r2SCAN predicts that the ZrNbCo2(100) surface (P21/m, monoclinic) (terminated by ZrNb over 2 Co) has a mean of the two principal surface stresses (tension positive) of 2.0 N/m.
r2SCAN predicts that the MgPdSi(001) surface (P21/c, monoclinic) (terminated by Pd over Mg) has a mean of the two principal surface stresses (tension positive) of 1.3 N/m.
r2SCAN predicts that the α-yttrium dicarbide(101) surface (terminated by a half layer of Y over C) has a mean of the two principal surface stresses (tension positive) of -0.2 N/m.
r2SCAN gives the Ta5Ge3(101) surface (I4/mcm, tetragonal) (terminated by Ta over Ge) a mean of the two principal surface stresses (tension positive) of 1.2 N/m.
r2SCAN predicts that the palladium silicide(001) surface (Pnma, orthorhombic) (terminated by Pd over Si) has a mean of the two principal surface stresses (tension positive) of 1.4 N/m.
r2SCAN predicts that the Ba2Mg3Si4(20-1) surface (C2/m, monoclinic) (terminated by Mg over Mg and Si) has a mean of the two principal surface stresses (tension positive) of 0.8 N/m.
r2SCAN gives the cubic trivanadium silicide(111) surface (terminated by a half layer of V over Si) a mean of the two principal surface stresses (tension positive) of 1.1 N/m.
r2SCAN gives the NiIr(111) surface (C2/m, monoclinic) (terminated by NiIr over NiIr) a mean of the two principal surface stresses (tension positive) of 3.8 N/m.
r2SCAN predicts that the NdAg2Ge2(001) surface (I4/mmm, tetragonal) (terminated by a half layer of Ag over Ge) has a mean of the two principal surface stresses (tension positive) of 0.1 N/m.
r2SCAN gives the hexavanadium tridecaoxide(012) surface (Fmmm, orthorhombic) (terminated by VO over O and VO) a mean of the two principal surface stresses (tension positive) of 2.1 N/m.
r2SCAN+rVV10 predicts that the C5H3ClCuNS(001) surface (P21/c, monoclinic) (terminated by H over H, C (out of CH), C (out of CN), Cl (out of CSCl), C, C, CS (out of CSCl), N (out of CN), H (out of CH), Cu and H) has a mean of the two principal surface stresses (tension positive) of 0.0 N/m.
r2SCAN gives the Ti3SnC(010) surface (Cmcm, orthorhombic) (terminated by Sn over 2 Ti) a mean of the two principal surface stresses (tension positive) of 2.9 N/m.
r2SCAN predicts that the (0001) surface of ilmenite AgSbO3 (R-3) (ending in Ag over 3 O) has a mean of the two principal surface stresses (tension positive) of -1.5 N/m.
r2SCAN predicts that the CoPdP(100) surface (P4/nmm, tetragonal) (terminated by a half layer of CoPdP over CoPdP) has a mean of the two principal surface stresses (tension positive) of 1.3 N/m.
r2SCAN gives the IrGe2(010) surface (C2/m, monoclinic) (terminated by a half layer of IrGe2 over IrGe2) a mean of the two principal surface stresses (tension positive) of 0.6 N/m.
r2SCAN gives the CuSiAsS(11-20) surface (R3m, rhombohedral) (terminated by CuSiAsS over CuSiAsS) a mean of the two principal surface stresses (tension positive) of 1.0 N/m.
r2SCAN predicts that the (100) surface of ScPdGa (Pnma) (ending in Sc over Ga) has a mean of the two principal surface stresses (tension positive) of 0.8 N/m.
r2SCAN+U predicts that the (100) surface of MgV4O10·4H2O (P-1) (ending in O over H) has a mean of the two principal surface stresses (tension positive) of 0.3 N/m.
r2SCAN predicts that the ordered Zr0.5Ti0.5O2(010) surface (P2/c, monoclinic) (terminated by 2 O over Zr) has a mean of the two principal surface stresses (tension positive) of 2.1 N/m.
r2SCAN gives the antifluorite magnesium silicide(331) surface (terminated by Mg over Si) a mean of the two principal surface stresses (tension positive) of 0.4 N/m.
r2SCAN gives the full-Heusler Co2TiGe(111) surface (terminated by a half layer of Ti over Co) a mean of the two principal surface stresses (tension positive) of 2.0 N/m.
r2SCAN gives the zinc titanium nitride(11-20) surface (P3m1, trigonal) (terminated by ZnTiN2 over ZnTiN2) a mean of the two principal surface stresses (tension positive) of 0.8 N/m.
r2SCAN predicts that the scandium(III) sulfide(10-1) surface (C2/m, monoclinic) (terminated by Sc2S3 over Sc2S3) has a mean of the two principal surface stresses (tension positive) of 1.0 N/m.
r2SCAN predicts that the Th2Ga(101) surface (I4/mcm, tetragonal) (terminated by Th over Ga) has a mean of the two principal surface stresses (tension positive) of 1.5 N/m.
r2SCAN gives the (010) surface of MAB phase Mn2AlB2 (Cmmm) (ending in half a plane of Al over Mn) a mean of the two principal surface stresses (tension positive) of 1.0 N/m.
r2SCAN predicts that the fcc copper(100) surface (terminated by Cu over Cu) has a mean of the two principal surface stresses (tension positive) of 1.9 N/m.
r2SCAN+rVV10 gives the protactinium tetrachloride(112) surface (I41/amd, tetragonal) (terminated by Cl over Cl and Pa) a mean of the two principal surface stresses (tension positive) of 0.3 N/m.
r2SCAN predicts that the Hf2Zr2C3(20-1) surface (C2/m, monoclinic) (terminated by Hf over C) has a mean of the two principal surface stresses (tension positive) of -0.3 N/m.
r2SCAN gives the Th2Ag(110) surface (I4/mcm, tetragonal) (terminated by a half layer of Ag over Th) a mean of the two principal surface stresses (tension positive) of 1.8 N/m.
r2SCAN+rVV10 predicts that the rubidium tetrabromozincate(001) surface (Pnma, orthorhombic) (terminated by Rb over 2 Br) has a mean of the two principal surface stresses (tension positive) of 0.0 N/m.
r2SCAN predicts that the (100) surface of TaNiB2 (Pnma) (ending in half a plane of Ni over Ta) has a mean of the two principal surface stresses (tension positive) of 3.2 N/m.
r2SCAN predicts that the B1 barium oxide(210) surface (terminated by BaO over BaO) has a mean of the two principal surface stresses (tension positive) of 0.4 N/m.